Simulation summary

CuHgPdO4 (Imma) / DFT (r2SCAN) / shortest Cu–O bond length 1.97 Å / shortest Pd–O bond length 2.01 Å / shortest Hg–O bond length 2.22 Å
monoclinic La2Zn2Si (No. 12) / DFT (r2SCAN) / elastic modulus c44 42.7 GPa / elastic modulus c55 25.0 GPa / elastic modulus c66 34.5 GPa / elastic modulus c15 -10.1 GPa / elastic modulus c25 -9.9 GPa / elastic modulus c35 -17.1 GPa
monoclinic C9H5FN2O3 (No. 14) / r2SCAN+rVV10 / shortest C–H bond length 1.08 Å / shortest O–N bond length 1.23 Å / shortest C–N bond length 1.31 Å / shortest C–O bond length 1.32 Å / shortest C–F bond length 1.35 Å / shortest C–C distance 1.36 Å
tetragonal FrLiCdPo2 (No. 119) / r2SCAN+rVV10 shifted to the HSE06 gap / static index of refraction (electronic only) 2.63 / electronic dielectric constant 6.94 / 589 nm refractive index 2.93 / double refraction at long wavelengths 0.004 / Δn at 589 nm 0.077 / direct absorption edge (α = 1 μm⁻¹) 1.38 eV
monoclinic CeBrCl2 (No. 11) / r2SCAN+U / average volume of cerium atoms by Bader partitioning 19.4 Å³ / average volume of bromine atoms by Bader partitioning 33.9 Å³ / average volume of chlorine atoms by Bader partitioning 27.3 Å³
C17H15BrO2 (P21) / r2SCAN+rVV10 / average electron effective mass 8.50 m_e
Mg2CrTaO6 (P21/m) / r2SCAN+U / conduction-band effective mass at 12° from [101] 0.70 m_e / conduction-band effective mass at 15° from [10−1] 1.4 m_e / electron effective mass along the b axis 2.2 m_e
tetragonal YNb2Ga4 (No. 139) / DFT (r2SCAN) / formation energy from the elements -0.55 eV atom⁻¹
Sr5Cu2Ga (I4/mcm) / DFT (r2SCAN) / volume per atom 33.5 Å3/atom
cubic LiScPdIn (No. 216) / DFT (r2SCAN) / plasma energy 4.13 eV / Fermi velocity v_F (rms) 3.99 ×10⁵ m/s / ρ_0λ product 12.2 ×10⁻¹⁶ Ω m²
monoclinic C2H14N2O6P2 (No. 14) / r2SCAN+rVV10 / m* of holes at 4° from the a-axis 3.8 m_e / hole effective mass at 4 degrees from the direction perpendicular to the ab plane 10 m_e / hole effective mass along b 44 m_e
monoclinic FrFe2Br8 (No. 12) / r2SCAN+U+rVV10 / orbital-resolved DOS at E_F for Fe 3d (eV⁻¹ per Fe atom) 0.022 / orbital-resolved DOS at E_F for Br 4p (eV⁻¹ per Br atom) 0.16
Sr2GdOsO6 (P21/c) / DFT (r2SCAN) / maximum local spin magnetic moment μ_spin within a sphere 6.82 Bohr magnetons / energy of the lowest competing magnetic order relative to the lowest altermagnetic order -0.3 meV per magnetic atom
tetragonal ScIr5Al4 (No. 123) / DFT (r2SCAN) / reflectance at 450 nm 40 % / reflectance at 550 nm 42 % / reflectance at 633 nm 47 % / reflectance at 650 nm 49 %
orthorhombic BaPd2Sn (No. 59) / DFT (r2SCAN) / elastic modulus c11 124 GPa / elastic modulus c12 38.1 GPa / elastic modulus c13 33.1 GPa / elastic modulus c22 75.0 GPa / elastic modulus c23 37.3 GPa / elastic modulus c33 73.4 GPa
cubic LaAuInGa (No. 216) / DFT (r2SCAN) / compression modulus 72 GPa
orthorhombic Ti3Al5 (No. 47) / DFT (r2SCAN) (remark: metallic, and in good metals electrons carry most of the heat) / B/G ratio 1.35 / longitudinal sound velocity 8.00 km s⁻¹ / transverse elastic wave velocity v_t 4.88 km s⁻¹ / mean acoustic wave velocity 5.39 km s⁻¹ / characteristic Debye temperature Θ 639 K / κ_L,min 1.6 W/(m K)
tetragonal MgRu2P2 (No. 139) / DFT (r2SCAN) / lightness (L*) 70 / redness (a*) -1 / b* value -3 / chroma C* 3
hexagonal Ca3Ga2Al3 (No. 194) / DFT (r2SCAN) / mean interband ε″ (800–2500 nm) 33
CoS2 (Pnma) / r2SCAN shifted to the HSE06 gap / calculated offset of the absorption onset above the band gap 0.38 eV / direct absorption edge (α = 10 μm⁻¹) 1.54 eV / optical absorption coefficient for vertical transitions at a wavelength of 589 nm 32 per μm / maximum theoretical PV efficiency for a 0.5-micrometer-thick absorber (direct absorption only) 19.7 %
rhombohedral AuScS2 (No. 160) / DFT (r2SCAN) / Bader partial charge averaged over Au sites 0.23 e / Bader partial charge averaged over Sc sites 1.84 e / Bader partial charge averaged over S sites -1.04 e
monoclinic AmMoO6 (No. 14) / DFT (r2SCAN) / shortest Am–O bond length 1.72 Å / shortest Mo–O bond length 1.76 Å
hexagonal Sc6RuP2 (No. 189) / DFT (r2SCAN) / lightness (L*) 68 / redness (a*) 7 / b* value -3 / chroma C* 8
hexagonal Ca3PtIn3Sn2 (No. 189) / DFT (r2SCAN) / Sn 5s PDOS per atom integrated over occupied states 1.5 / occupied Sn 5s band center relative to the Fermi level -7.26 eV / Sn 5p PDOS per atom integrated over occupied states 3.5 / occupied Sn 5p band center relative to the Fermi level -1.94 eV
monoclinic Y4GaTe2S (No. 10) / r2SCAN+rVV10 / formation energy from the elements -1.58 eV atom⁻¹
hexagonal Ca3Si4 (No. 176) / DFT (r2SCAN) / Bader partial charge averaged over Ca sites 1.36 e / Bader partial charge averaged over Si sites -1.02 e
tetragonal Ba2Pt4SnSb3 (No. 115) / DFT (r2SCAN) / reflectance at 450 nm 38 % / reflectance at 550 nm 50 % / reflectance at 633 nm 55 % / reflectance at 650 nm 55 %
tetragonal FePd5Te (No. 123) / DFT (r2SCAN) / total magnetic moment per atom 0.00 μB per atom
monoclinic C24H28O11S2 (No. 5) / r2SCAN+rVV10 / pressure coefficient of the band gap dE_g/dP -50.2 meV/GPa / calculated band-gap deformation potential dE_g/d ln V 0.62 eV / calculated volume deformation potential of the minimum direct band gap 0.55 eV / bulk modulus B 12.3 GPa
trigonal Sr3Ta2MoO9 (No. 164) / r2SCAN+U / Ta local moment -0.12 Bohr magnetons / Mo local moment 1.50 Bohr magnetons
PdSbO4 (P2/c) / DFT (r2SCAN) / total magnetic moment per atom 0.00 μB per atom
Mg2Sb (C2/m) / DFT (r2SCAN) / Sb 5s PDOS per atom integrated over occupied states 1.8 / occupied Sb 5s band center relative to the Fermi level -10.29 eV / Sb 5p PDOS per atom integrated over occupied states 4.7 / occupied Sb 5p band center relative to the Fermi level -3.64 eV